{"formula": "amorphous In-Zn mixed oxide with a molar In-to-Zn ratio of 1:3", "case": "Zn atom (with a share of the trapped electrons; neighbours O at 1.98, 2.06 and 2.07 Å; nearest metal Zn at 2.61 Å; 1.7 Å from the defect) at an O vacancy (charge 0; the missing O was bonded to 1 In and 3 Zn; nearest metals Zn at 1.7 Å, Zn at 1.8 Å, In at 2.0 Å, Zn at 2.4 Å and In at 3.3 Å)", "xc": "HSE06 ΔSCF on r²SCAN geometries", "remark": "not checked against measurements; a learned potential made the glass", "core-level Zn 2p binding-energy shift (relative to its element's mean in the defect-free film) [eV]": 0.16}
{"formula": "amorphous Al2O3/amorphous InGaZn4O7 heterostructure", "case": "Zn atom (bonded to 1 H at 1.80 Å and 3 O at 1.90 to 2.15 Å; bonded to the added H; 0.1 Å into the amorphous InGaZn4O7 from the interface) at an O vacancy with added 2 H (charge +2; 0.1 Å into the amorphous Al2O3 from the interface) in a stack", "xc": "HSE06 ΔSCF", "remark": "atoms' shifts narrowly missed their lab check; one small model of the interface; includes a wider rearrangement of the stack; atoms move off their sites", "core-level Zn 2p binding-energy shift (relative to the mean line inside the amorphous InGaZn4O7 without the defect) [eV]": 1.09}